| compound | space group | system | functional | remark | change in work of separation per H solute atom vs. the undoped crystal, without surface relaxation [eV] | critical cleavage stress σc for rigid separation [GPa] | relative change in cohesive strength (peak traction) vs. the pure crystal [%] |
|---|---|---|---|---|---|---|---|
| Rh | Fm-3m | decohesion at a (111) layer of interstitial hydrogen atoms, H coverage of the plane 15.99 atoms nm⁻² or 1 per primitive 1×1 cell, no net cell charge, cleavage through a 2.19 Å interlayer gap | DFT-r2SCAN | not checked against measurements | -0.59 | 25.3 | -26.4 |